Computed values

When the recoil ejection of Cl from the surface of Cl/Mo(100) at a coverage of 7.6 atoms/nm² (one trajectory with 4.761 eV imparted along the outward normal to the topmost atom, Cl, held to the surface by 2 Cl-Mo bonds, 0.79 nm² surface cell at 0 K) is calculated with r2SCAN molecular dynamics, the sphere-integrated magnetic moment on the Cl after 10.32 fs is 0.00 μB, the sphere-integrated magnetic moment on the Cl after 22.79 fs is 0.00 μB, the sphere-integrated magnetic moment on the Cl after 37.9 fs is 0.00 μB, the sphere-integrated magnetic moment on the Cl after 53.11 fs is 0.00 μB and the sphere-integrated magnetic moment on the Cl after 74.75 fs is 0.34 μB.
We ran r2SCAN molecular dynamics on the recoil ejection of Cl from the surface of Cl/Al(110) at a coverage of 1.1 atoms/nm² (outermost Cl atom with 1 Cl-Al bond to the surface, 4.867 eV recoil along the outward surface normal, 0.90 nm² cell, 0 K, single trajectory) (remark: the fragment may still share charge with the slab where its flight was stopped) and found that its sphere-integrated magnetic moment on the Cl after 111.29 fs is 0.39 μB.